Calculated properties

When a nanosheet of ReNbS₄ is calculated with DFT-r2SCAN (remark: doubtful: it includes the strain energy of another functional's geometry), the E_f is -1.0 eV/atom. When TiHf₂CN₂ (Imm2) is calculated with PET-OMAD-S (machine-learned potential), the E_f is -1.7 eV/atom. We ran rev-vdW-DF2 on TaSi₂C₃ (P3m1) and found that its E_f is 0.5 eV/atom. We ran DFT-PBE on NaSnClBr2 (P4/mmm) and found that its E_f is -1.1 eV/atom. When MoNbWC3 (P3m1) is calculated with DFT-PBEsol, the E_f is -0.1 eV/atom. We ran DFT-PBE on AlNbHfC (P-6m2) (P-6m2 chemical order, 0% hetero-pairs) and found that its E_f is -0.6 eV/atom. When Sc₂GeSiO₇ (Cm) is calculated with DFT-PBE, the E_f is -2.9 eV/atom. When Li₆NBr₃ (I4/m) (initialized in the I4/m phase) is calculated with SevenNet-l3i5+D3(BJ) (machine-learned potential), the E_f is -1.2 eV/atom.